When AgCuS4W (No. 23) is calculated with HSE06 (remark: doubtful: it includes the strain energy of another functional's geometry), the ΔE_mix vs. I-42m Cu2WS4 and I-42m Ag2WS4 is -4.340 meV per atom.